Relaxed structures from a DFT study of Ta on Si's site at the C core of the basal 30° Shockley partial in SiC (P63mc)

They can include metastable forms and reference structures, such as a clean host or a free molecule. Learned potentials proposed many of the starting structures, and made any amorphous part.

The defect in the dipole's cell (C448Si447Ta, charge +1), relaxed in r2SCAN:
896
Lattice="19.1785 -20.1684 -0.681 18.2296 20.1684 0.7312 0 0 12.3107" pbc="T T T"
Si 17.152 0.309 0.037
Si 20.82 -2.199 0.137
C 15.399 -0.333 0.092
Si 11.863 0.251 0.054
C 17.267 -17.957 0.189
Si 20.824 -17.332 0.19
C 20.882 -15.442 0.246
C 20.897 -5.353 0.244
Si 19.107 -4.729 0.232
C 19.054 -2.834 0.162
C 24.432 -2.799 0.188
Si 15.496 -2.224 0.196
Si 26.209 -2.136 0.199
C 15.55 -15.434 0.285
Si 19.107 -14.808 0.258
C 19.139 -12.913 0.29
C 24.497 -12.924 0.312
Si 15.583 -12.288 0.325
Si 20.921 -12.287 0.291
C 15.592 -10.403 0.326
C 20.931 -10.397 0.303
Si 17.368 -9.772 0.303
Si 22.711 -9.76 0.324
C 17.362 -7.879 0.286
C 22.706 -7.86 0.319
Si 15.583 -7.263 0.3
Si 20.918 -7.243 0.285
C 15.564 -5.377 0.274
Si 13.784 -4.761 0.312
Si 24.473 -4.694 0.28
C 13.745 -2.867 0.276
Si 10.246 -2.329 0.33
C 13.805 -12.903 0.365
Si 26.281 -12.296 0.355
C 10.257 -10.391 0.427
C 26.285 -10.398 0.384
Si 12.036 -9.776 0.376
C 12.033 -7.893 0.357
Si 10.253 -7.289 0.416
Si 26.284 -7.208 0.393
C 10.249 -5.415 0.419
C 26.28 -5.298 0.36
Si 28.069 -9.762 0.452
C 28.066 -7.853 0.479
Si 8.477 -4.792 0.49
Si 29.894 -4.696 0.544
C 8.482 -2.911 0.524
Si 8.629 0.197 0.535
C 31.672 -5.349 0.597
C 29.939 -2.8 0.604
Si 4.991 -2.228 0.641
C 3.215 -2.846 0.66
Si 31.752 -2.19 0.689
C 5.067 -0.331 0.735
C 31.879 -0.296 0.836
Si 3.315 0.31 0.768
Si 35.417 0.321 0.835
Si 30.141 0.345 0.91
C 8.744 2.05 0.867
C 3.416 2.202 0.864
Si 6.99 2.783 0.902
C 30.202 2.243 1.026
Si 33.736 2.846 0.96
C 7.081 4.683 0.992
Si 5.288 5.343 0.959
Si 28.48 2.972 1.143
Si 10.711 5.326 1.106
Si 32.015 5.375 1.07
C 10.692 7.226 1.122
C 28.49 4.828 1.164
Si 26.71 5.421 1.242
C 26.708 7.298 1.233
Si 12.48 7.863 1.21
Si 28.488 7.904 1.173
C 12.465 9.758 1.22
Si 24.926 10.398 1.227
C 24.928 12.28 1.221
Si 12.472 12.926 1.25
C 25 2.253 1.318
C 12.501 4.686 1.27
C 23.184 4.753 1.325
Si 16.085 5.352 1.335
Si 21.407 5.373 1.347
C 16.054 7.247 1.289
C 21.385 7.265 1.312
Si 17.832 7.878 1.308
Si 23.155 7.896 1.286
C 17.818 9.766 1.295
C 23.149 9.776 1.266
Si 14.251 10.394 1.265
Si 19.598 10.399 1.293
C 14.253 12.293 1.283
C 19.602 12.292 1.299
Si 17.827 12.916 1.308
Si 23.157 12.905 1.268
C 17.851 14.805 1.338
C 23.171 14.788 1.297
Si 16.079 15.439 1.338
Si 21.406 15.428 1.333
Si 25.075 0.353 1.44
C 14.365 2.186 1.429
C 19.711 2.216 1.433
Si 12.574 2.791 1.351
Si 17.927 2.837 1.433
Si 23.226 2.865 1.375
C 17.869 4.726 1.364
C 16.13 17.334 1.398
Si 17.918 17.963 1.414
C 23.344 -0.297 1.53
Si 19.812 0.32 1.539
C 17.999 19.859 1.491
C 18.063 -0.322 1.58
Si 14.464 0.29 1.606
C 19.926 -17.959 1.716
Si 18.161 -17.328 1.736
C 16.396 -2.847 1.736
C 21.731 -2.822 1.698
Si 18.154 -2.212 1.69
Si 23.502 -2.18 1.692
C 12.67 -0.362 1.698
C 18.212 -15.439 1.792
Si 16.443 -14.805 1.823
Si 21.783 -14.812 1.795
C 21.816 -12.915 1.828
Si 18.249 -12.289 1.834
Si 23.6 -12.289 1.85
C 18.259 -10.401 1.84
Si 20.037 -9.767 1.839
C 14.695 -7.881 1.848
C 20.031 -7.871 1.826
Si 18.248 -7.253 1.818
C 18.227 -5.365 1.783
C 23.582 -5.333 1.821
Si 16.443 -4.742 1.795
Si 21.783 -4.717 1.778
C 27.207 -2.72 1.818
Si 12.833 -2.248 1.807
C 16.47 -12.912 1.855
Si 12.923 -12.275 1.914
C 12.927 -10.397 1.907
C 23.608 -10.394 1.869
Si 14.702 -9.772 1.867
Si 25.39 -9.754 1.914
C 25.387 -7.845 1.921
Si 12.914 -7.269 1.884
Si 23.596 -7.228 1.862
C 12.895 -5.381 1.867
Si 11.114 -4.765 1.941
Si 27.19 -4.652 1.905
C 11.067 -2.834 1.945
Si 9.364 -9.776 1.975
C 9.362 -7.899 1.961
Si 7.588 -7.28 2.02
Si 28.965 -7.22 2.035
C 7.596 -5.402 2.041
C 28.975 -5.316 2.052
Si 5.834 -4.756 2.1
Si 7.657 -2.275 2.106
Si 29.051 -2.158 2.145
Si 32.58 -4.72 2.16
C 5.871 -2.861 2.156
C 32.631 -2.824 2.227
Si 2.342 -2.211 2.21
C 7.817 -0.379 2.171
Si 34.429 -2.2 2.265
C 2.415 -0.315 2.286
Si 0.661 0.318 2.311
Si 6.01 0.279 2.264
Si 27.636 0.551 2.349
C 34.519 -0.305 2.363
Si 32.76 0.33 2.401
C 6.109 2.172 2.432
Si 4.323 2.821 2.422
C 29.274 -0.292 2.455
C 32.843 2.22 2.495
Ta 9.83 2.716 2.527
C 4.388 4.714 2.484
Si 31.091 2.862 2.566
C 31.124 4.751 2.615
Si 7.962 5.343 2.559
C 7.998 7.24 2.584
C 27.62 2.37 2.706
C 9.784 4.753 2.651
Si 29.369 5.419 2.695
C 29.376 7.296 2.704
Si 9.791 7.859 2.658
C 9.786 9.758 2.682
Si 11.57 10.398 2.749
Si 25.853 2.919 2.827
C 25.828 4.792 2.8
Si 13.408 5.337 2.813
Si 24.056 5.397 2.847
C 13.377 7.235 2.767
C 24.043 7.282 2.823
Si 15.16 7.87 2.816
Si 20.496 7.885 2.849
Si 25.818 7.903 2.778
C 15.145 9.761 2.81
C 20.486 9.77 2.831
C 25.815 9.777 2.759
Si 16.928 10.396 2.831
Si 22.262 10.401 2.81
C 11.569 12.303 2.774
C 16.931 12.292 2.843
C 22.266 12.29 2.81
Si 15.153 12.918 2.831
Si 20.494 12.914 2.838
C 22.359 2.23 2.934
C 15.197 4.713 2.876
C 20.53 4.736 2.898
Si 18.75 5.362 2.896
C 18.722 7.255 2.854
C 15.177 14.809 2.862
C 20.514 14.801 2.867
Si 18.746 15.435 2.886
C 18.792 17.329 2.942
C 26.055 -0.246 2.992
Si 22.449 0.336 3.05
C 11.749 2.097 2.953
C 17.048 2.205 2.983
Si 15.26 2.825 2.964
Si 20.582 2.848 2.957
C 15.409 -0.336 3.139
C 20.702 -0.311 3.097
Si 17.159 0.308 3.095
C 19.052 -2.834 3.243
Si 20.817 -2.199 3.217
C 17.267 -17.956 3.266
Si 20.826 -17.333 3.267
C 20.884 -15.442 3.324
Si 19.108 -14.808 3.336
C 15.565 -5.377 3.348
C 20.896 -5.353 3.324
Si 19.106 -4.729 3.311
C 13.746 -2.871 3.335
C 24.449 -2.786 3.264
Si 15.497 -2.227 3.263
Si 26.237 -2.116 3.282
Si 11.84 0.215 3.318
C 15.551 -15.434 3.362
C 13.806 -12.903 3.442
C 19.139 -12.913 3.368
C 24.495 -12.92 3.391
Si 15.584 -12.288 3.401
Si 20.921 -12.288 3.368
Si 26.281 -12.296 3.441
C 15.592 -10.403 3.4
C 20.931 -10.397 3.38
Si 17.368 -9.772 3.38
Si 22.711 -9.761 3.402
C 12.033 -7.893 3.434
C 17.363 -7.879 3.362
C 22.705 -7.861 3.397
Si 15.584 -7.263 3.377
Si 20.918 -7.243 3.364
C 26.282 -5.298 3.436
Si 13.786 -4.764 3.385
Si 24.479 -4.688 3.357
C 10.256 -10.389 3.505
C 26.286 -10.398 3.464
Si 12.036 -9.776 3.452
Si 28.069 -9.762 3.531
Si 10.253 -7.29 3.485
Si 26.284 -7.208 3.47
C 10.248 -5.417 3.49
C 28.066 -7.853 3.556
Si 8.476 -4.796 3.58
Si 29.893 -4.697 3.627
C 8.475 -2.917 3.638
Si 10.234 -2.326 3.592
C 31.671 -5.349 3.675
C 3.216 -2.845 3.732
C 29.935 -2.802 3.694
Si 4.993 -2.227 3.712
Si 31.747 -2.186 3.774
C 5.077 -0.329 3.782
Si 8.586 0.219 3.815
Si 3.32 0.31 3.827
C 31.859 -0.292 3.932
Si 35.419 0.322 3.913
C 3.42 2.201 3.942
Si 30.101 0.354 4.005
Si 6.991 2.817 4.011
Si 33.736 2.847 4.037
Si 5.284 5.351 4.043
C 8.784 2.136 4.112
C 30.204 2.241 4.11
C 7.074 4.701 4.074
Si 32.017 5.375 4.147
C 10.229 -0.504 4.156
Si 28.474 2.929 4.23
C 28.486 4.804 4.246
Si 10.725 5.334 4.234
C 10.699 7.232 4.212
C 12.516 4.691 4.345
Si 26.713 5.415 4.32
C 26.709 7.295 4.31
Si 12.483 7.867 4.292
Si 28.487 7.906 4.251
C 12.468 9.76 4.298
C 23.15 9.776 4.343
Si 14.252 10.396 4.343
Si 24.926 10.399 4.304
C 24.928 12.281 4.298
Si 12.472 12.927 4.328
Si 23.157 12.906 4.343
C 24.999 2.262 4.392
C 17.868 4.725 4.443
C 23.183 4.754 4.402
Si 16.084 5.351 4.415
Si 21.407 5.374 4.424
C 16.054 7.246 4.367
C 21.385 7.265 4.39
Si 17.831 7.878 4.386
Si 23.155 7.897 4.363
C 17.818 9.766 4.372
Si 19.598 10.399 4.371
C 14.253 12.294 4.361
C 19.602 12.292 4.377
Si 17.827 12.916 4.386
C 17.851 14.805 4.416
C 23.172 14.791 4.37
Si 16.08 15.439 4.416
Si 21.407 15.429 4.409
Si 25.115 0.371 4.5
C 14.397 2.19 4.522
C 19.709 2.215 4.512
Si 12.604 2.797 4.475
Si 17.926 2.835 4.514
Si 23.227 2.866 4.45
C 16.131 17.334 4.476
Si 17.919 17.963 4.492
C 23.364 -0.288 4.59
Si 19.803 0.319 4.62
C 18 19.859 4.57
C 18.046 -0.32 4.662
Si 14.557 0.291 4.678
C 19.929 -17.961 4.794
Si 18.162 -17.329 4.814
C 16.386 -2.843 4.815
C 21.735 -2.819 4.773
Si 18.147 -2.21 4.769
Si 23.507 -2.173 4.764
C 12.867 -0.38 4.772
C 18.213 -15.44 4.87
Si 16.443 -14.805 4.901
Si 21.781 -14.809 4.874
C 16.469 -12.912 4.932
C 21.814 -12.913 4.906
Si 18.249 -12.289 4.912
Si 23.6 -12.289 4.93
C 18.259 -10.401 4.918
C 23.608 -10.394 4.948
Si 14.707 -9.778 4.945
Si 20.037 -9.767 4.917
C 14.706 -7.894 4.926
C 20.029 -7.871 4.904
Si 18.246 -7.253 4.896
Si 23.597 -7.228 4.939
C 12.929 -5.42 4.946
C 18.223 -5.364 4.861
C 23.583 -5.333 4.896
Si 16.439 -4.74 4.874
Si 21.785 -4.715 4.854
C 27.197 -2.73 4.899
Si 12.883 -2.276 4.889
Si 12.923 -12.274 4.991
C 12.928 -10.396 4.984
Si 25.391 -9.754 4.994
C 9.364 -7.891 5.04
C 25.388 -7.845 4.999
Si 12.931 -7.289 4.962
Si 11.155 -4.842 5.017
Si 27.188 -4.655 4.984
C 11.17 -3.009 5.018
Si 9.365 -9.772 5.053
Si 7.587 -7.281 5.099
Si 28.964 -7.221 5.114
C 7.589 -5.406 5.121
C 28.973 -5.32 5.131
Si 5.826 -4.76 5.179
Si 32.582 -4.722 5.237
C 5.841 -2.871 5.235
Si 7.598 -2.262 5.19
Si 29.022 -2.146 5.224
C 32.635 -2.827 5.303
Si 2.349 -2.211 5.288
Si 34.431 -2.2 5.341
C 7.612 -0.358 5.28
C 2.434 -0.314 5.363
C 34.525 -0.306 5.438
Si 0.669 0.317 5.388
Si 5.92 0.299 5.356
C 29.161 -0.261 5.516
Si 32.771 0.332 5.47
C 6.092 2.188 5.517
Si 4.318 2.833 5.504
C 32.847 2.221 5.572
Si 31.095 2.864 5.64
C 4.382 4.721 5.564
Si 8 5.319 5.639
Si 9.837 2.762 5.717
C 9.803 4.663 5.711
C 31.126 4.753 5.691
C 8.009 7.226 5.662
Si 9.793 7.862 5.739
C 27.591 2.373 5.779
Si 29.371 5.421 5.764
C 13.378 7.234 5.847
C 29.377 7.298 5.778
C 9.787 9.761 5.761
C 25.816 9.779 5.836
Si 11.571 10.399 5.827
C 10.248 -0.513 5.894
Si 25.838 2.929 5.902
C 25.822 4.799 5.879
Si 13.408 5.335 5.897
Si 24.053 5.401 5.925
C 18.723 7.256 5.932
C 24.042 7.285 5.9
Si 15.16 7.87 5.895
Si 20.496 7.885 5.927
Si 25.818 7.904 5.855
C 15.145 9.761 5.888
C 20.486 9.771 5.909
Si 16.928 10.396 5.909
Si 22.263 10.402 5.887
C 11.569 12.303 5.852
C 16.931 12.292 5.92
C 22.267 12.291 5.887
Si 15.153 12.917 5.909
Si 20.495 12.914 5.915
C 15.178 14.808 5.939
C 20.516 14.802 5.945
C 25.948 -0.284 6.049
C 11.657 2.153 5.972
C 22.363 2.23 6.011
Si 20.584 2.847 6.035
C 15.198 4.715 5.961
C 20.531 4.736 5.975
Si 18.751 5.362 5.974
Si 18.748 15.436 5.963
C 18.795 17.331 6.02
Si 22.461 0.336 6.118
Si 27.59 0.555 6.143
C 17.051 2.206 6.07
Si 15.263 2.826 6.053
C 20.71 -0.311 6.171
Si 11.878 0.256 6.215
Si 17.157 0.31 6.197
C 17.266 -17.957 6.344
Si 20.826 -17.332 6.346
C 19.054 -2.834 6.318
C 24.432 -2.799 6.343
Si 20.82 -2.199 6.292
C 15.405 -0.333 6.255
C 15.55 -15.434 6.44
C 20.883 -15.442 6.402
Si 19.108 -14.808 6.414
C 19.139 -12.913 6.446
Si 20.921 -12.288 6.447
C 17.362 -7.879 6.441
Si 20.918 -7.243 6.441
C 15.564 -5.377 6.43
C 20.897 -5.353 6.4
Si 19.107 -4.729 6.387
Si 24.473 -4.694 6.436
C 13.748 -2.868 6.438
Si 15.498 -2.223 6.355
Si 26.209 -2.136 6.354
C 13.805 -12.903 6.52
C 24.5 -12.926 6.468
Si 15.583 -12.288 6.48
C 15.592 -10.403 6.481
C 20.931 -10.397 6.458
C 26.287 -10.401 6.541
Si 12.036 -9.776 6.531
Si 17.368 -9.772 6.458
Si 22.711 -9.76 6.48
C 12.033 -7.893 6.512
C 22.706 -7.86 6.474
Si 15.583 -7.263 6.456
Si 26.284 -7.208 6.549
C 26.28 -5.298 6.516
Si 13.785 -4.762 6.47
Si 10.251 -2.322 6.489
C 10.257 -10.391 6.582
Si 28.069 -9.762 6.61
C 28.066 -7.853 6.635
Si 10.253 -7.289 6.572
C 10.249 -5.414 6.575
Si 8.479 -4.789 6.647
Si 29.894 -4.696 6.7
C 8.487 -2.907 6.682
Si 8.668 0.245 6.733
C 31.672 -5.349 6.753
C 3.216 -2.846 6.815
C 29.939 -2.8 6.759
Si 4.993 -2.226 6.798
Si 31.752 -2.19 6.845
C 5.07 -0.329 6.892
Si 3.317 0.31 6.924
C 31.879 -0.296 6.991
Si 35.416 0.321 6.99
C 3.419 2.201 7.022
Si 30.141 0.345 7.065
C 8.85 2.115 7.133
Si 7.045 2.79 7.084
Si 33.736 2.846 7.115
C 7.089 4.685 7.148
Si 5.297 5.341 7.117
C 30.201 2.243 7.181
Si 32.015 5.375 7.225
Si 7.108 7.865 7.197
Si 28.48 2.972 7.298
C 28.49 4.828 7.319
Si 10.706 5.309 7.292
C 10.692 7.217 7.285
Si 28.488 7.904 7.328
C 12.503 4.687 7.425
Si 26.71 5.421 7.397
C 16.055 7.248 7.446
C 26.708 7.298 7.388
Si 12.476 7.86 7.368
Si 23.155 7.896 7.441
C 12.465 9.757 7.375
C 23.149 9.776 7.421
Si 14.25 10.394 7.42
Si 19.598 10.399 7.449
Si 24.926 10.398 7.382
C 14.253 12.293 7.439
C 24.928 12.28 7.376
Si 12.472 12.926 7.405
Si 23.157 12.906 7.423
C 25 2.253 7.473
Si 12.54 2.789 7.53
Si 23.227 2.865 7.531
C 17.87 4.727 7.522
C 23.184 4.753 7.48
Si 16.086 5.354 7.494
Si 21.408 5.373 7.502
C 21.385 7.265 7.468
Si 17.832 7.878 7.465
C 17.819 9.766 7.45
C 19.602 12.292 7.454
Si 17.827 12.916 7.463
C 17.851 14.805 7.493
C 23.172 14.79 7.452
Si 16.079 15.439 7.493
Si 21.407 15.429 7.489
Si 25.075 0.353 7.595
C 14.35 2.189 7.591
C 19.713 2.216 7.591
Si 17.929 2.838 7.594
C 16.129 17.334 7.553
Si 17.918 17.963 7.569
C 17.998 19.859 7.646
C 18.065 -0.322 7.739
C 23.344 -0.297 7.685
Si 19.813 0.32 7.697
Si 18.155 -2.211 7.847
Si 23.503 -2.18 7.847
Si 14.461 0.296 7.766
C 19.924 -17.96 7.87
Si 18.16 -17.328 7.891
C 18.212 -15.439 7.947
C 18.227 -5.365 7.938
Si 21.783 -4.717 7.933
C 16.397 -2.847 7.893
C 21.731 -2.822 7.854
C 12.668 -0.354 7.857
Si 16.443 -14.805 7.979
Si 21.786 -14.814 7.95
C 16.469 -12.912 8.01
C 21.817 -12.916 7.983
Si 18.249 -12.289 7.99
Si 23.602 -12.291 8.005
C 18.259 -10.401 7.996
C 23.608 -10.395 8.024
Si 14.702 -9.772 8.023
Si 20.037 -9.767 7.994
C 14.695 -7.881 8.003
C 20.031 -7.871 7.981
Si 12.914 -7.269 8.039
Si 18.248 -7.253 7.973
Si 23.596 -7.228 8.018
C 12.895 -5.381 8.024
C 23.582 -5.333 7.977
Si 16.444 -4.742 7.951
C 27.207 -2.72 7.973
Si 12.832 -2.24 7.966
Si 12.923 -12.275 8.069
C 12.927 -10.398 8.062
Si 9.364 -9.776 8.13
Si 25.391 -9.756 8.07
C 9.362 -7.899 8.116
C 25.387 -7.846 8.077
Si 11.115 -4.763 8.097
Si 27.191 -4.652 8.06
C 11.069 -2.834 8.102
Si 7.588 -7.28 8.175
Si 28.965 -7.22 8.191
C 7.596 -5.403 8.195
C 28.975 -5.316 8.208
Si 5.836 -4.754 8.255
Si 32.58 -4.72 8.315
C 5.873 -2.858 8.311
Si 7.662 -2.266 8.262
Si 29.051 -2.157 8.3
C 7.823 -0.37 8.33
C 32.63 -2.824 8.383
Si 2.341 -2.211 8.365
Si 34.429 -2.2 8.42
C 2.413 -0.315 8.439
Si 6.017 0.283 8.419
C 34.518 -0.305 8.518
Si 0.659 0.318 8.465
Si 27.636 0.551 8.504
C 29.274 -0.292 8.61
Si 32.76 0.33 8.556
C 6.12 2.172 8.585
C 32.843 2.22 8.65
Si 4.334 2.82 8.576
C 4.391 4.712 8.639
Si 31.091 2.862 8.721
Si 7.998 5.313 8.714
C 8.007 7.223 8.74
Si 9.785 2.73 8.765
C 9.791 4.646 8.784
C 31.124 4.751 8.77
Si 9.791 7.856 8.812
C 9.786 9.758 8.838
C 27.62 2.37 8.862
Si 29.369 5.419 8.85
C 13.377 7.233 8.923
C 29.376 7.296 8.859
Si 25.818 7.903 8.933
C 25.815 9.777 8.914
Si 11.569 10.397 8.904
C 11.569 12.302 8.929
Si 25.853 2.919 8.982
C 15.194 4.714 9.033
C 25.828 4.792 8.955
Si 13.402 5.334 8.965
Si 24.056 5.397 9.003
C 18.723 7.256 9.01
C 24.044 7.282 8.978
Si 15.158 7.87 8.972
Si 20.496 7.885 9.004
C 15.144 9.761 8.965
C 20.486 9.771 8.986
Si 16.927 10.396 8.986
Si 22.262 10.401 8.965
C 16.931 12.292 8.998
C 22.266 12.29 8.964
Si 15.152 12.917 8.987
Si 20.494 12.914 8.993
C 15.177 14.809 9.017
C 20.514 14.801 9.022
Si 18.746 15.435 9.041
C 26.055 -0.246 9.148
C 11.608 2.136 9.064
C 17.042 2.206 9.14
C 22.36 2.23 9.09
Si 15.247 2.825 9.118
Si 20.584 2.848 9.114
C 20.53 4.737 9.054
Si 18.751 5.363 9.052
C 18.791 17.329 9.097
Si 22.45 0.336 9.206
C 15.406 -0.335 9.296
C 20.703 -0.311 9.253
Si 17.156 0.309 9.252
C 17.266 -17.956 9.421
Si 20.824 -17.332 9.419
C 19.053 -2.834 9.399
C 24.449 -2.786 9.419
Si 15.496 -2.225 9.419
Si 20.818 -2.199 9.373
Si 26.237 -2.116 9.438
C 15.551 -15.434 9.517
C 20.883 -15.442 9.478
Si 19.108 -14.808 9.49
C 19.139 -12.913 9.523
C 24.497 -12.923 9.546
Si 20.921 -12.288 9.523
C 20.931 -10.398 9.535
Si 17.368 -9.772 9.535
C 17.362 -7.879 9.517
Si 15.583 -7.263 9.533
Si 20.918 -7.243 9.519
C 15.564 -5.377 9.504
C 20.897 -5.353 9.479
Si 13.785 -4.762 9.541
Si 19.106 -4.73 9.466
Si 24.479 -4.688 9.513
C 13.745 -2.868 9.491
Si 11.794 0.249 9.455
C 13.805 -12.903 9.597
Si 15.583 -12.288 9.556
C 15.592 -10.404 9.556
C 26.286 -10.402 9.618
Si 12.036 -9.776 9.607
Si 22.711 -9.761 9.557
C 12.033 -7.894 9.589
C 22.705 -7.861 9.552
Si 10.253 -7.291 9.64
Si 26.284 -7.208 9.625
C 10.248 -5.418 9.645
C 26.282 -5.298 9.591
C 10.256 -10.389 9.661
Si 28.068 -9.762 9.685
C 28.066 -7.853 9.711
Si 8.476 -4.798 9.733
Si 10.229 -2.324 9.747
C 31.671 -5.349 9.831
Si 29.893 -4.697 9.782
C 8.474 -2.924 9.789
C 29.935 -2.802 9.85
C 3.215 -2.846 9.886
Si 4.991 -2.227 9.865
Si 31.747 -2.186 9.929
C 5.071 -0.33 9.931
Si 8.588 0.249 9.972
Si 3.317 0.31 9.978
C 31.859 -0.292 10.087
Si 35.419 0.322 10.068
C 3.415 2.201 10.09
Si 30.101 0.353 10.161
C 8.801 2.132 10.209
Si 7.021 2.802 10.161
Si 33.736 2.847 10.192
C 7.078 4.694 10.227
Si 5.292 5.346 10.194
C 10.216 -0.511 10.307
C 30.204 2.241 10.265
Si 32.016 5.375 10.302
Si 7.107 7.865 10.272
Si 28.474 2.929 10.385
C 28.486 4.804 10.401
Si 10.701 5.301 10.354
C 10.69 7.213 10.359
Si 12.475 7.857 10.443
Si 28.487 7.906 10.406
C 25 2.262 10.547
C 12.503 4.689 10.496
Si 26.713 5.415 10.476
C 16.054 7.246 10.523
C 21.385 7.265 10.545
C 26.709 7.295 10.466
Si 17.831 7.878 10.542
Si 23.155 7.897 10.518
C 12.464 9.755 10.453
C 17.818 9.766 10.528
C 23.15 9.776 10.498
Si 14.25 10.393 10.498
Si 19.598 10.399 10.526
Si 24.926 10.398 10.459
C 14.252 12.292 10.516
C 19.602 12.292 10.532
C 24.928 12.281 10.453
Si 12.472 12.926 10.483
Si 17.827 12.915 10.541
Si 23.157 12.906 10.498
C 23.171 14.79 10.524
Si 12.54 2.799 10.592
Si 23.228 2.866 10.606
C 17.868 4.725 10.598
C 23.184 4.754 10.558
Si 16.083 5.351 10.568
Si 21.408 5.374 10.579
C 17.851 14.805 10.571
Si 16.079 15.439 10.571
Si 21.406 15.428 10.563
C 16.13 17.334 10.631
Si 17.918 17.963 10.647
C 23.365 -0.288 10.746
Si 25.115 0.371 10.655
C 14.356 2.191 10.663
C 19.709 2.215 10.667
Si 17.924 2.836 10.667
C 17.999 19.859 10.725
C 18.045 -0.321 10.817
Si 14.54 0.294 10.827
Si 19.802 0.319 10.775
C 19.928 -17.96 10.948
C 21.736 -2.82 10.929
Si 18.147 -2.211 10.924
Si 23.508 -2.173 10.92
C 12.846 -0.367 10.914
Si 18.161 -17.329 10.969
C 18.213 -15.439 11.025
Si 21.78 -14.809 11.028
C 18.223 -5.364 11.016
Si 16.439 -4.74 11.029
Si 21.785 -4.715 11.009
C 16.386 -2.844 10.97
Si 12.875 -2.267 11.038
Si 16.443 -14.805 11.056
C 16.469 -12.911 11.088
C 21.814 -12.912 11.06
Si 12.923 -12.275 11.147
Si 18.249 -12.289 11.067
Si 23.6 -12.29 11.082
C 12.928 -10.396 11.14
C 18.258 -10.401 11.073
C 23.608 -10.395 11.102
Si 14.707 -9.778 11.1
Si 20.037 -9.767 11.072
Si 25.39 -9.754 11.146
C 14.706 -7.894 11.081
C 20.029 -7.871 11.059
Si 12.931 -7.29 11.117
Si 18.246 -7.253 11.051
Si 23.597 -7.228 11.093
C 12.928 -5.421 11.1
C 23.583 -5.333 11.051
Si 27.188 -4.655 11.139
C 27.198 -2.73 11.054
Si 9.365 -9.773 11.208
C 9.364 -7.892 11.195
C 25.387 -7.845 11.154
Si 11.155 -4.843 11.171
C 11.167 -3.012 11.171
Si 7.587 -7.282 11.254
Si 28.964 -7.222 11.269
C 7.588 -5.408 11.275
C 28.973 -5.32 11.286
Si 5.823 -4.764 11.333
Si 7.592 -2.272 11.335
Si 32.582 -4.722 11.392
C 5.835 -2.877 11.389
Si 2.349 -2.211 11.443
Si 29.022 -2.146 11.379
C 7.593 -0.382 11.41
C 32.635 -2.827 11.458
Si 34.431 -2.2 11.496
C 2.433 -0.314 11.517
Si 0.668 0.317 11.543
Si 5.911 0.293 11.503
C 34.525 -0.306 11.593
Si 32.772 0.332 11.625
Si 4.309 2.832 11.649
C 29.161 -0.261 11.671
C 6.07 2.184 11.652
C 32.847 2.221 11.727
C 4.381 4.721 11.716
Si 9.78 2.73 11.793
Si 31.095 2.864 11.796
C 31.126 4.752 11.847
Si 7.993 5.315 11.787
C 8.006 7.224 11.819
C 27.592 2.374 11.935
C 9.791 4.646 11.861
Si 29.371 5.421 11.92
C 29.377 7.298 11.934
Si 9.789 7.859 11.883
C 9.786 9.759 11.914
C 10.235 -0.523 12.043
C 25.822 4.799 12.035
Si 13.403 5.332 12.04
C 13.376 7.231 12
Si 15.159 7.869 12.049
Si 25.818 7.904 12.01
C 15.144 9.76 12.043
C 25.816 9.779 11.991
Si 11.569 10.397 11.981
Si 22.263 10.402 12.042
C 11.569 12.302 12.007
C 22.267 12.291 12.042
C 11.624 2.15 12.139
Si 25.839 2.93 12.057
C 15.194 4.713 12.112
C 20.531 4.736 12.13
Si 18.751 5.362 12.128
Si 24.053 5.401 12.08
C 18.723 7.256 12.087
C 24.042 7.285 12.056
Si 20.496 7.885 12.082
C 20.486 9.771 12.064
Si 16.927 10.396 12.064
C 16.931 12.291 12.075
Si 15.153 12.917 12.064
Si 20.495 12.914 12.071
C 15.178 14.808 12.095
C 20.516 14.802 12.1
Si 18.748 15.436 12.118
C 25.948 -0.284 12.204
C 17.043 2.205 12.218
C 22.363 2.23 12.166
Si 15.252 2.824 12.189
Si 20.584 2.847 12.19
C 18.795 17.331 12.175
C 20.71 -0.311 12.325
Si 22.461 0.336 12.273
Si 27.59 0.555 12.298
